Simulation summary

crystal, case, method, remark, result
amorphous La2Si2O7 network, "reaction Si-O + H2O → Si-OH + H-O of one molecule with one Si-O bond, at one 1.64 Å bond picked as typical, with the attacked Si bonded to 4 O, and the leaving O to 1 Si and 2 La at angles of 95° and 118° to the bond", PBE0-D3(BJ) on r2SCAN+rVV10 geometries, "barely checked against measurements; a learned potential made the glass; other bonds change too; probably about 0.2 eV too low, to judge by coupled cluster on molecules; the search is unsure in glasses with a metal; the highest of 3 saddles; a higher saddle may lie on the way", transition-state energy (relative to the free gas and the empty glass) 1.32 eV
fluorosilicate glass (SiOF) with 7 atomic percent fluorine (model composition Si36F8O68), "reaction Si-F + HF → Si-F + HF of one molecule with one Si-F bond, at one 1.58 Å bond picked as typical, with the attacked Si bonded to F at 1.58, O at 1.60, O at 1.60 and O at 1.61 Å, and the leaving F to 1 Si", rev-vdW-DF2 on r2SCAN+rVV10 geometries, "barely checked against measurements; the glass is a bond-switching model; probably about 0.2 eV too low, to judge by coupled cluster on molecules", transition-state energy (relative to the free gas and the empty glass) 1.16 eV; activation barrier (from the molecule's lowest state beside the bond) 1.45 eV
hydroxylated m-ZrO2(-111) with 4.5 bridging OH/nm², "reaction O-H* + MoCp2H2 → O-MoH(C5H5)2* + H2 (MoCp2H2 = bis(cyclopentadienyl)dihydridomolybdenum), 1.33 nm² cell", r2SCAN+rVV10, this method missed its lab check on barriers, transition-state energy (relative to the separated reactants) 1.01 eV
"a-SiOCN (11 at.% H, Si40O40N18C10H14 supercell)", "reaction Si-N + H2 → Si-H + H-N of one molecule with one Si-N bond, lowest found in a search over such bonds", r2SCAN on r2SCAN+rVV10 geometries, "barely checked against measurements; the glass is a bond-switching model; probably about 0.2 eV too low, to judge by coupled cluster on molecules", transition-state energy (relative to the free gas and the empty glass) 1.86 eV
bare ruthenium(0001), "reaction [C5H14NSi]* + Hf(MeCp)2Me(OMe) → Me* + [C5H14NSi]Hf(MeCp)2(OMe)* (Hf(MeCp)2Me(OMe) = methoxo(methyl)bis(methylcyclopentadienyl)hafnium) at a full inhibitor layer of (dimethylamino)trimethylsilane (bound by SiMe3(NMe2) → SiC5H14N* + ½ H2; 1.9 per nm²), 1.57 nm² cell", optB88-vdW//r2SCAN+rVV10, "not checked against measurements; from a constrained structure, not a true saddle", transition-state energy (relative to the separated reactants) 1.59 eV; activation barrier (from the adsorbed state) 2.43 eV
amorphous SiO2 surface bearing 4.1 OH groups per nm², "reaction O-[C5H13O2Si]* + Hf(NMe2)4 → O-Hf(NMe2)3* + [C5H13O2Si]NMe2 (Hf(NMe2)4 = tetrakis(dimethylamido)hafnium) at a full inhibitor layer of trimethoxy(propyl)silane (bound by Si(nPr)(OMe)3 + H* → SiC5H13O2* + CH4O; 2.8 per nm²), less one molecule per cell,, 1.45 nm² cell", ωB97M-V//r2SCAN+rVV10, not checked against measurements; an unconfirmed saddle; one patch of a glass that a learned potential made; the slab has a lower form, transition-state energy (relative to the separated reactants) 0.87 eV; activation barrier (from the adsorbed state) 1.85 eV
"amorphous SiO2 (OH/Si = 1/6, modeled as Si36O75H6)", "reaction Si-OH + HCl → Si-Cl + H2O of one molecule with one Si-OH bond, at one 1.62 Å bond picked as typical, with the attacked Si bonded to 4 O, and the leaving O to 1 H and 1 Si at an angle of 115° to the bond", rev-vdW-DF2 on r2SCAN+rVV10 geometries, "barely checked against measurements; the glass is a bond-switching model; probably about 0.2 eV too low, to judge by coupled cluster on molecules; leaves out any barrier to the bond's final parting", transition-state energy (relative to the free gas and the empty glass) 0.93 eV; activation barrier (from the molecule's lowest state beside the bond) 1.06 eV
bare Cu(111), "reaction Ru(EtCp)2 → Ru(EtCp)* + EtCp* (Ru(EtCp)2 = bis(ethylcyclopentadienyl)ruthenium) at a full inhibitor layer of pyridine (bound by pyridine → C5H4N* + ½ H2; 4.7 per nm²), 1.48 nm² cell", rev-vdW-DF2//r2SCAN+rVV10, "not checked against measurements; a surface atom is drawn up, over an unknown barrier; from a constrained structure, not a true saddle", "transition-state energy (relative to the separated reactants) 3.61 eV; activation barrier (from the adsorbed state) 4.15 eV; shift of the transition-state energy by the inhibitor (inhibited less uninhibited surface, each at its best site) 3.51 eV"
bare tungsten(110), "reaction C6H13S* + H2O → HexSH + OH* at a full inhibitor layer of hexanethiol (bound by HexSH → C6H13S* + ½ H2; 6.1 per nm²), 1.48 nm² cell", RPBE//r2SCAN+rVV10, r2SCAN+rVV10 missed its lab check on layers' densities and losses; a higher saddle may lie on the way; an unconfirmed saddle; the reference surface relaxed to a lower form; the saddle may be that of another motion, transition-state energy (relative to the separated reactants) 1.65 eV
amorphous HfO2 surface bearing 6.7 OH groups per nm², "reaction O-H* + Hf(MeCp)2Me(OMe) → O-Hf(MeCp)2Me* + MeOH (Hf(MeCp)2Me(OMe) = methoxo(methyl)bis(methylcyclopentadienyl)hafnium) at a full inhibitor layer of trimethoxy(propyl)silane (bound by Si(nPr)(OMe)3 + H* → SiC5H13O2* + CH4O; 2.5 per nm²), 1.19 nm² cell", optB88-vdW//r2SCAN+rVV10, "not checked against measurements; a structure isn't fully relaxed; from a constrained structure, not a true saddle; one patch of a glass that a learned potential made", "transition-state energy (relative to the separated reactants) 3.76 eV; activation barrier (from the adsorbed state) 4.85 eV; shift of the transition-state energy by the inhibitor (inhibited less uninhibited surface, each at its best site) 4.53 eV"
organosilicate glass (SiCOH) with CH3/Si = 2/3 (Si27C18O45H54 model), "reaction Si-O + H2S → Si-SH + H-O of one molecule with one Si-O bond, lowest found in a search over such bonds", rev-vdW-DF2 on r2SCAN+rVV10 geometries, "barely checked against measurements; the glass is a bond-switching model; probably about 0.2 eV too low, to judge by coupled cluster on molecules", transition-state energy (relative to the free gas and the empty glass) 1.32 eV
amorphous Al2O3 with 7.2 F per nm², "reaction F* + MoOCl4 → Cl* + MoOFCl3, 1.11 nm² cell", rev-vdW-DF2//r2SCAN+rVV10, r2SCAN+rVV10 missed its lab check on barriers; a lower path may exist; one patch of a glass that a learned potential made; the slab has a lower form, transition-state energy (relative to the separated reactants) -0.01 eV